Computed values

Formula  Symmetry  Method  Total magnetic moment per atom [Bohr magnetons per atom]
Ni4Sb3Te2  R-3m  r2SCAN  0.00
wurtsalt ZnZrN2  P3m1  r2SCAN  0.00